Simulation summary

With HSE06, we obtain for a P dopant on a Si site neighboring a P dopant on a Si site in hafnon (hafnium orthosilicate) (charge -1, spin 1/2, about C1 symmetry, nucleus: O with 1 P at 1.58 Å and 2 Hf at 2.17 to 2.35 Å, 3.15 Å from the atom with the most spin) (remark: this charge is never the stable one) a p-projected spin magnetization within the atom's PAW sphere of 0.012 electrons.
With HSE06, we obtain for a Mg dopant on an Al site neighboring a Mg dopant on an Al site in aluminum nitride (charge +1, spin 3/2, about C1 symmetry, nucleus: N with 2 Al at 1.87 to 1.88 Å and 2 Mg at 2.05 to 2.09 Å, with the most spin) a p-projected spin magnetization within the atom's PAW sphere of 0.451 electrons.
Calculations on a C dopant on an O site neighboring a W dopant on a Hf site in HZO (Pc, No. 7) (polar orthorhombic phase, Hf and Zr in alternate (001) planes, charge +1, spin 1/2, on the O site with 2 Hf and 1 Zr at a mean 2.11 Å, about C1 symmetry, nucleus: O with 1 W at 2.07 Å, 1 Hf at 2.08 Å and 1 Zr at 2.22 Å, 2.6 Å from the atom with the most spin) with HSE06 (remark: this charge is never the stable one) yield a p-projected spin magnetization within the atom's PAW sphere of 0.054 electrons.
With HSE06, we obtain for a C dopant on an O site neighboring a Cu interstitial in monoclinic hafnia (P2$_1$/c, No. 14) (charge 0, spin 1/2, on the O site with 4 Hf at a mean 2.20 Å, about C1 symmetry, nucleus: O with 4 Hf at 2.11 to 2.27 Å, 2.73 Å from the atom with the most spin) a p-projected spin magnetization within the atom's PAW sphere of 0.012 electrons.
With HSE06, we obtain for Zr on In's site next to a vacancy of In in bixbyite In2O3 (Ia-3) (charge -1, spin 1/2, on the In site with 6 O at a mean 2.18 Å and the In site with 6 O at a mean 2.19 Å, about C1 symmetry, nucleus: O with 3 In at 2.16 to 2.30 Å, with the most spin) (remark: this charge is never the stable one) a p-projected spin magnetization within the atom's PAW sphere of 0.704 electrons.
Calculations on a Zn dopant on an Al site neighboring a H interstitial in alpha-aluminum oxide (charge -1, spin 1/2, about C3 symmetry, nucleus: O with 3 Al at 1.81 to 1.91 Å and 1 Zn at 1.99 Å, 2.11 Å from the atom with the most spin, mean of 3 alike) with HSE06 (remark: this charge is never the stable one) yield a p-projected spin magnetization within the atom's PAW sphere of 0.048 electrons.
With HSE06, we obtain for a Bi dopant on a Zr site in m-zirconium dioxide (charge 0, spin 1/2, about C1 symmetry, nucleus: O with 2 Zr at 2.07 to 2.09 Å and 1 Bi at 2.20 Å, 2.2 Å from the atom with the most spin) (remark: this charge is never the stable one) a p-projected spin magnetization within the atom's PAW sphere of 0.066 electrons.
Calculations on an Al dopant on a Ge site in quartz-type germania (charge +1, spin 1, about C2 symmetry, nucleus: O with 2 Ge at 1.72 to 1.76 Å, 2.74 Å from the atom with the most spin, mean of 2 alike) with HSE06 yield a p-projected spin magnetization within the atom's PAW sphere of 0.037 electrons.
With HSE06, we obtain for interstitial Rh in wurtzite GaN (P63mc) (charge +2, spin 1/2, about Cs symmetry, nucleus: N with 4 Ga at 1.95 to 2.02 Å and 1 Rh at 2.41 Å, 2.41 Å from the atom with the most spin) a p-projected spin magnetization within the atom's PAW sphere of 0.093 electrons.
Calculations on a Zn dopant on a Ga site neighboring an O vacancy in monoclinic gallium(III) oxide (charge 0, spin 1/2, on the O site with 3 Ga at a mean 1.91 Å and the Ga site with 6 O at a mean 2.00 Å, about C1 symmetry, nucleus: O with 3 Ga at 1.84 to 1.95 Å, 1.84 Å from the atom with the most spin) with HSE06 (remark: this charge is never the stable one) yield a p-projected spin magnetization within the atom's PAW sphere of 0.046 electrons.
Calculations on vanadium (V, which isn't a vacancy) on Ti's site in rutile TiO2 (P42/mnm) (charge 0, spin 1/2, about C2v symmetry, nucleus: O with 1 V at 1.73 Å and 2 Ti at 2.11 to 2.12 Å, 1.73 Å from the atom with the most spin) with HSE06 (remark: its structure isn't quite that of the measured centre) yield a p-projected spin magnetization within the atom's PAW sphere of -0.054 electrons.